Simulation summary

Task: estimate the r2SCAN result for the AgZn2AlTe4(101) surface (No. 121).
Answer: surface energy γ 0.4 J m-2

Q: What does LDA give for the cubic ZrC(100) surface?
A: The surface energy γ is 2.0 J m-2.
When ZrC (Fm-3m) is measured, the mean surface energy is 0.9 J/m².

Q: What does r²SCAN+rVV10 give for the Mg29In2Te32(110) surface (No. 111) (remark: may be polar)?
A: The surface energy γ is 0.5 J m-2.

Task: estimate the r2SCAN result for the TaRu4Al3(110) surface (No. 229).
Answer: surface energy γ 2.6 J m-2

Task: estimate the r²SCAN+rVV10 result for the Cd5SeS4(11-20) surface (No. 160).
Answer: surface energy γ 0.6 J m-2

Task: estimate the r2SCAN result for the L10 PdAu(101) surface.
Answer: surface energy γ 1.2 J m-2

Task: estimate the r2SCAN result for the SrLaPrCo2ThO8(001) surface (No. 99) (remark: may be polar).
Answer: surface energy γ 1.1 J m-2

Task: estimate the r2SCAN result for the La6Cu5Sb8(112) surface (No. 17).
Answer: surface energy γ 0.9 J m-2

Task: estimate the r2SCAN result for the (010) surface of ZrCo (Cmcm).
Answer: surface energy γ 1.6 J m-2

Task: estimate the r2SCAN result for the (10-11) surface of Re3Pt4 (P63/m).
Answer: surface energy γ 2.6 J m-2

Q: What does r2SCAN give for the (112) surface of Sc2WAl3 (Cmcm)?
A: The surface energy γ is 1.8 J m-2.

Q: What does r2SCAN give for the Cs24Sn7As2Te23(010) surface (No. 1)?
A: The surface energy γ is 0.2 J m-2.

Q: What does r2SCAN give for the (211) surface of Fe3Co4Al (Im-3m)?
A: The surface energy γ is 3.0 J m-2.

Task: estimate the r2SCAN result for the Ni2PdPt6(0001) surface (No. 162).
Answer: surface energy γ 1.2 J m-2

Task: estimate the r2SCAN result for the Sr2Sc2O5(211) surface (No. 46).
Answer: surface energy γ 1.2 J m-2

Task: estimate the LDA result for the RaBa3O4(210) surface (No. 221).
Answer: surface energy γ 0.6 J m-2

Q: What does r2SCAN give for the Ta2C(0001) surface (No. 186)?
A: The surface energy γ is 2.8 J m-2.

Task: estimate the r2SCAN result for the TlAgF2(101) surface (No. 62).
Answer: surface energy γ 0.2 J m-2

Task: estimate the r²SCAN+rVV10 result for the (0001) surface of corundum-type V2O3 (R-3c).
Answer: surface energy γ 1.8 J m-2

Q: What does r2SCAN give for the (211) surface of Ag3AsO4 (P-43n)?
A: The surface energy γ is 0.5 J m-2.

Task: estimate the r2SCAN result for the SrZn5(11-21) surface (No. 191).
Answer: surface energy γ 0.9 J m-2

Q: What does r2SCAN give for the Ag2GaO3(21-30) surface (No. 193)?
A: The surface energy γ is 0.8 J m-2.

Q: What does r2SCAN give for the (010) surface of Sr4La5In5Ta2O24 (P-1)?
A: The surface energy γ is 1.1 J m-2.

Q: What does r2SCAN give for the NbAg(110) surface (No. 129)?
A: The surface energy γ is 1.7 J m-2.

Task: estimate the r2SCAN result for the LiBaCuSiTe4(100) surface (No. 82).
Answer: surface energy γ 0.2 J m-2

Task: estimate the r2SCAN result for the (120) surface of Al2SbAs (Pmn21).
Answer: surface energy γ 0.6 J m-2

Task: estimate the r2SCAN result for the AgBO2(010) surface (No. 9).
Answer: surface energy γ 0.6 J m-2

Task: estimate the r2SCAN result for the SrCo2O4(110) surface (No. 62) (spin-unpolarized).
Answer: surface energy γ 1.7 J m-2

Q: What does r²SCAN+rVV10 give for the (11-22) surface of LiSbTe2 (P-3m1)?
A: The surface energy γ is 0.4 J m-2.

Q: What does r2SCAN give for the LaPt4Hg(130) surface (No. 65)?
A: The surface energy γ is 1.3 J m-2.

Task: estimate the r²SCAN+rVV10 result for the Sr8ON4(210) surface (No. 216).
Answer: surface energy γ 0.7 J m-2

Task: estimate the r2SCAN result for the (21-31) surface of Fe6Si2P (P-62m).
Answer: surface energy γ 1.8 J m-2